{"compound": "bare Ir(111) surface", "system": "W atom (in F5W; bonded to 5 F, and to Ir of the surface) of the adsorbed product of the step WF6 → WF5* + F*, surface coverage 0.98 nm⁻²", "method": "r2SCAN ΔSCF on r2SCAN+rVV10 geometries", "remark": "not checked against measurements; the product may have lower forms; less sure for a transition metal in a compound", "EB(W 4f7/2) + Φ(adsorbate-free surface) − EB(W 4f7/2 of W bonded to 6 F in gas-phase WF₆) [eV]": -6.07, "initial-state W 4f7/2 binding energy shift (vs. W bound to 6 F in gaseous WF₆, work function of the adsorbate-free surface added) [eV]": -1.89, "final-state (FS) term of the W 4f7/2 CLS (ref. W bound to 6 F in WF₆ gas, adsorbate-free surface WF added) [eV]": -4.18}
{"compound": "Ru(0001) slab with an ordered (2×2) overlayer of O adatoms in threefold hcp positions (¼ monolayer)", "system": "W atom (bonded to O and 4 Cl, and to O of the surface) of intact adsorbed WOCl4, surface coverage 0.99 nm⁻²", "method": "PBEsol ΔSCF on r2SCAN+rVV10 geometries", "remark": "not checked against measurements; at best metastable, as a reacted form is lower; less sure for a transition metal in a compound", "W 4f7/2 CLS after adding the surface's pre-adsorption work function (ref. W bonded to O and 4 Cl in WOCl₄ gas) [eV]": -3.99}
{"compound": "bare Al(111)", "system": "W atom (in F4W; bonded to 4 F, and to Al of the surface) of the adsorbed product of the step WF5* → WF4* + F* (earlier: WF6 dissociates at its bond to F), coverage 0.91 per nm²", "method": "RPBE ΔSCF on r2SCAN+rVV10 geometries", "remark": "not checked against measurements; not fully relaxed in its magnetic state; may be in another magnetic state; the product may have lower forms; less sure for a transition metal in a compound", "EB(W 4f7/2) + Φ(adsorbate-free surface) − EB(W 4f7/2 of W bonded to 6 F in gas-phase WF₆) [eV]": -9.18}
{"compound": "(111)-oriented TiN with one NH on every N site of the next growth layer", "system": "W atom (in F5W; bonded to 5 F, and to N of the surface) of the adsorbed product of the step N-H* + WF6 → N-WF5* + HF, surface coverage 1.08 nm⁻²", "method": "PBEsol ΔSCF on r2SCAN+rVV10 geometries", "remark": "not checked against measurements; an idealized termination; the product may have lower forms; less sure for a transition metal in a compound", "EB(W 4f7/2) + Φ(adsorbate-free surface) − EB(W 4f7/2 of W bonded to 6 F in gas-phase WF₆) [eV]": -8.42}